Crystal, Case, Theory, Remark, Result
"slab model of the orthorhombic Pca21 Hf0.5Zr0.5O2 (001) surface (free-standing, 12 cation layers)", "polar c axis, layer-by-layer Hf/Zr ordering, coverage of 2 H2O on each face with 1 H⁺ relocated from the positive to the negative face, both per 26 Å²", r2SCAN on r2SCAN+rVV10 geometries, not checked against measurements, "surface energy σ (mean of both faces, relative to the crystal and free H2O at 0 K) -0.23 J/m²; E_rel w.r.t. monoclinic P21/c bulk and H2O(g) at 0 K 24.3 meV per cation; energy of the uncleaved crystal above the bulk monoclinic phase (space group P21/c) 55.3 meV per cation"
isolated slab with 6 metal-atom layers built from bulk P21/c ZrO2 in the (010) orientation, "exchange of one O for 2 F on both faces, 2 per face per 27 Å² cell", one-shot HSE06 on r2SCAN+rVV10 orbitals and geometries, not checked against measurements, "surface energy σ (mean of both faces, relative to the crystal and free HF and H2O at 0 K) -1.09 J/m²; relative energy (references: monoclinic P21/c bulk, free HF and free H2O, 0 K) -303.2 meV per cation; ΔE_rxn per O exchanged for 2 F (clean-slab reference, HF consumed, H2O formed, negative if favored) -1.993 eV; change in ionization potential relative to the bare film (from the bulk VBM, averaged over both surfaces) 0.96 eV"
a free-standing (110) film of 6 cation layers cut from tetragonal (P42/nmc) HfO2, "indexed on a 3.6 × 3.6 × 5.2 Å cell, with 1 H2O taken up on each face per 26 Å² cell", LDA on r2SCAN+rVV10 geometries, the same calculation in r2SCAN+rVV10 missed its lab check; it may have no barrier to the lower form; only metastable, "surface energy σ (mean of both faces, relative to the crystal and free H2O at 0 K) 0.71 J/m²"